First-principles data

compound, symmetry, method, electron effective mass [m0]
orthorhombic SnGeS₂Se₂, P222, mBJ, 0.71